Calculated properties

HfSi3C4 [P-4m2] | MACE-MPA-0 (machine-learned potential) | lowest zone-center optical phonon frequency (negative if imaginary) 91.19 cm^-1
HfZrMo2O8 [P2/m] | DFT (PBEsol) | maximum local spin moment 1.672 μB
InPS4 [I-4], -2% biaxial strain in the (001) plane | SevenNet-0 (machine-learned potential) | elastic strain energy 0.579 meV atom⁻¹ | average of the two in-plane principal stresses (tension taken as positive) -0.154 GPa
FePTe3, sheet, +2% uniaxial strain in its plane, at right angles to a shortest lattice vector | DFT (PBEsol) (remark: doubtful: the gap is so narrow that the bands may be crossed or inverted) | calculated lowest direct band-gap energy E_dir 0.216 eV